Simulation summary

crystal & case & functional & remark & ¹⁷O QCC (C_Q) [MHz] \\
\hline
InGaZnO4 quenched into the amorphous state at 3 K ps⁻¹ & O atom (bonded to 1 In, 2 Ga and 1 Zn; 3.74 Å from the defect) at an O vacancy holding one H (charge -1; as H on metal; the missing O was bonded to 3 In; nearest metals In at 1.6 Å, In at 2.1 Å, In at 2.2 Å, Ga at 2.9 Å and Ga at 3.5 Å) & LAK on r2SCAN geometries & such values missed their lab check; a learned potential made the glass; metals trap two of the electrons, and in HSE06 such forms are almost never as stable as charge +1 & -2.21 \\